Computed values

Q: What does r2SCAN+rVV10 give for the reaction Rh(acac)3 → C15H20O6Rh* + H* (by C-H scission; Rh(acac)3 = tris(acetylacetonato)rhodium) on bare Cu(111) slab (in-plane cell area 1.48 nm²)?
A: The q_Bader of the reacting Cu atom at the transition state is 0.15 e, the q_Bader of the reacting C atom at the transition state is -0.11 e and the q_Bader of the reacting H atom at the transition state is -0.10 e.

Q: What does optB88-vdW//r2SCAN+rVV10 give for the reaction [C4H9S]* + Mo(cht)(CO)3 → [C4H9S]Mo(cht)(CO)2* + CO (Mo(cht)(CO)3 = tricarbonyl(cycloheptatriene)molybdenum) at a full inhibitor layer of butanethiol (bound by BuSH → C4H9S* + ½ H2; 6.1 per nm²) on bare W(110) slab (in-plane cell area 1.48 nm²) (remark: not checked against measurements; from a constrained structure, not a true saddle; its electronic state is in doubt)?
A: The transition-state energy relative to the adsorbed state is 8.23 eV.